| Compound | Theory | Valence band offset ΔEv (positive if lower in the substrate) [eV] | Conduction band offset ΔEc (positive if lower in the substrate) [eV] |
|---|---|---|---|
| TeO2(100) [P41212]/Zr3GeO8(001) [I-42m] interface | r2SCAN+rVV10 with HSE06 band edges | 1.72 | 0.13 |